First-principles data

Q: What does r2SCAN give for a pair made of C at the N position and Be at the Al position in wurtzite aluminium nitride (space group P63mc) (0 charge state, C_3v configuration)?
A: The ⟨d(Be–N)⟩ over 3 N neighbors of the defect Be is 1.720 Å, the ⟨d(C–Al)⟩ over 3 Al neighbors of the defect C is 1.932 Å and the total spin magnetic moment is 0 Bohr magnetons.